We ran MACE-MPA-0 (machine-learned potential) on rhombohedral C1 Hf1 Si1 W1 [R3m, #160] (+2% [1-100] uniaxial strain) and found that its volume is 14.1 Å³ per atom.
We ran r²SCAN on Au2AgSb [P-6m2] and found that its calculated band gap is 0.00 eV.
We ran AM05 on gold and found that its density of states at the Fermi level is 0.276 states/eV per atom, its mean Fermi velocity is 13.81 10⁵ m/s, its elastic constant C11 is 178.1 GPa and its elastic constant C12 is 157.0 GPa. In the lab, it shows a C11 of 186 GPa (fcc) and a C12 of 162 GPa (fcc).
We ran PBEsol on alpha-bismuth triborate [C2, #5] (biaxially strained by +2.25% in the (100) plane) and found that its electron effective mass is 0.97 electron masses.